Simulation summary

tetragonal (P42/nmc) ZrO2 with Al on 12.5% of the cation sites and compensating vacancies on 3.12% of the O sites, with the dopants filling adjacent cation planes in turn, normal to the polar phase's a axis (stress-free, Zr28Al4O62 cell) was studied in r²SCAN+rVV10 (remark: not checked against measurements), where its K_VRH equals 145 GPa and its modulus of rigidity (Hill average) equals 54 GPa. Within rev-vdW-DF2, the reaction CNH2* → CNH* + H* on Al/Ni-terminated NiAl(110) (remark: not checked against measurements) is found to have a ΔE_rxn (species adsorbed separately) of -0.15 eV.